{"compound": "AuSbS2", "space_group": "C2/m, no. 12", "system": "under 1.5 GPa pressure", "method": "optB88-vdW", "density of states at the Fermi level [states/eV per atom]": 0.230, "mean Fermi speed [10⁵ m/s]": 8.024}
{"compound": "Rh", "space_group": "Fm-3m", "experiment": "shear modulus 147 GPa (fcc, 298 K, annealed), Young's modulus 386 GPa (fcc), C11 413 GPa (single crystal), C12 194 GPa (single crystal)", "method": "LDA", "density of states at the Fermi level [states/eV per atom]": 1.190, "mean Fermi speed [10⁵ m/s]": 6.503, "arithmetic mean of the Voigt and Reuss shear moduli [GPa]": 184.0, "Hill Young's modulus EH [GPa]": 463.2, "elastic stiffness c11 [GPa]": 503.6, "elastic stiffness c12 [GPa]": 227.8}